Calculated properties

MnGaSn (I4/mmm), (001) slab, d_slab = 18.3 Å / DFT (LDA) / WF 4.83 eV
HfZrRuCo (F-43m), (110) slab, d_slab = 6.7 Å / EV93 / WF 3.71 eV
SrYAu2Zn2 (P-3m1), (11-20) slab, d_slab = 6.8 Å / vdW-DF2 / WF 3.74 eV
Sr2CuSi (R3m), (11-20) slab, d_slab = 6.2 Å / DFT-HSE06 / WF 2.83 eV
InSn2 (I4/mmm), (001) surface, 22.1 Å film / r2SCAN+rVV10+SOC / WF 4.18 eV
Nb4SnC2S (P-6m2), (11-20) slab, d_slab = 6.5 Å / DFT-PBEsol / WF 3.91 eV
ScZrS (P4/nmm), (100) slab, d_slab = 9.0 Å / DFT-PBEsol / WF 3.32 eV
CaZn3Ge2 (C2/m), (001) slab, d_slab = 13.5 Å / DFT-PBEsol / WF 3.03 eV
Ca4La2As3O2 (I4/mmm), (101) slab, d_slab = 4.4 Å / DFT-PBEsol / WF 2.28 eV
YPt2Ga, (10-10) slab, roughly 11 angstroms thick, using the ordered phase's crystallographic axes, outermost platinum atoms replaced by gold / v2-sregTM / WF 3.70 eV
Ag2Al (C2/m), (100) slab, d_slab = 19.8 Å / DFT-PBEsol / WF 4.35 eV
TaRu2In (P4/mmm), (110) slab, d_slab = 6.7 Å / DFT-HSE06 / WF 4.75 eV